Computed values

1. chromium palladium oxide (CrPd2O6), 2D sheet: DFT-HSE06 ionization energy 8.98 eV
2. Pd2Cu2Sn intermetallic (space group C2/m, monoclinic), (001) face, 13.6 Å film: optB88-vdW (remark: doubtful: it includes the strain energy of another functional's geometry) surface energy 1.54 J/m2
3. tungsten molybdenum sulfide (WMo4S10) (space group Cm, monoclinic), 2D sheet, 1 layer: r²SCAN+D3(BJ) electron affinity 4.31 eV
4. V8Ir intermetallic (space group I4/mmm, tetragonal), (100) face, 17.8 Å film: DFT-HSE06 (remark: doubtful: it includes the strain energy of another functional's geometry) surface energy 3.13 J/m2